Compound	Case	Functional	Remark	¹⁴N isotropic hyperfine coupling constant [MHz]	Axial part b of the ¹⁴N hyperfine interaction (A∥ = a$_{iso}$ + 2b) [MHz]	¹⁴N quadrupole coupling constant e²qQ/h [MHz]	net spin within the atom's Voronoi cell [electrons]
beta-silicon nitride	boron on the silicon site paired with phosphorus on the silicon site, charge -1, spin 1/2, about C1 symmetry, nucleus: N with 1 P at 1.72 Å and 2 Si at 1.74 to 1.75 Å, 1.72 Å from the atom with the most spin	DD-PBE0 on HSE06 geometries	this charge is never the stable one	26.6	3.15	-3.21	0.075
w-aluminum nitride	native nitrogen interstitial, charge 0, spin 1/2, about Cs symmetry, nucleus: N with 1 N at 1.36 Å and 2 Al at 1.83 to 1.84 Å, part of the defect and with the most spin	DD-PBE0 on HSE06 geometries	-	19.3	31.8	-5.11	0.616